According to SevenNet-0 (machine-learned potential), CdSnSi<sub>2</sub>O<sub>7</sub> (space group C2, No. 5) (remark: without LO-TO splitting) has a highest zone-center phonon of 1028 cm-1.
According to HSE06@PBE, MgS (space group P63mc) (+2.4% biaxial strain in the (0001) plane) has a calculated smallest direct gap of 4.302 eV.
According to DFT-PBE, Ba<sub>4</sub>OBr<sub>6</sub> (space group P6<sub>3</sub>mc, No. 186) (ε_[0001] = -1.5%, uniaxial) has a volume of 34.9 Å³/atom.
At the DFT (LDA) level, hcp Au (space group P63/mmc) (-0.8% biaxial strain in the (11-20) plane) shows a density of states within about 0.2 eV of the Fermi level of 0.321 states/eV per atom and a mean Fermi velocity of 12.06 10⁵ m/s.
At the DFT-PBEsol level, SnGeSi<sub>2</sub>O<sub>8</sub> (space group Imm2, No. 44) (-1% biaxial strain parallel to (010)) shows a longest distance from O to its first shell of neighbours of 2.006 Å and a strain normal to the (010) plane of 0.342 %.
According to PBE+U, Li3GdBr6 (space group C2/c) has a largest spin moment on one atom of 6.860 μB.
At the PET-OMAD-S (machine-learned potential) level, HfTi<sub>3</sub>Si<sub>4</sub> (space group Pm, No. 6) (+1.5% biaxial strain parallel to (001)) shows a volume of 15.4 Å³/atom.
According to PET-OMat-S (machine-learned potential), HfTi<sub>2</sub>Ni<sub>2</sub>Si<sub>3</sub> (space group Pm, No. 6) (+1% biaxial strain parallel to (001)) has a volume of 14.8 Å³/atom.
According to HSE06@PBE, an atomically thin sheet of HfZrS<sub>2</sub>Se<sub>2</sub> (isotropic in-plane strain of +1%) has a calculated band gap of 1.58 eV.
According to DFT-PBEsol, CsRbSnI<sub>6</sub> (space group F-43m, No. 216) (-1.5% biaxial strain parallel to (111)) has a volume of 41.4 Å³/atom.
At the PET-MAD-S 1.6 (machine-learned potential) level, Ga<sub>5</sub>AlN<sub>4</sub>P<sub>2</sub> (space group P3m1, No. 156) shows an elastic constant C44 of 67.31 GPa.
At the DFT-PBE level, ZrSnHf2Si2O12 (space group C2) shows a calculated smallest direct gap of 4.118 eV.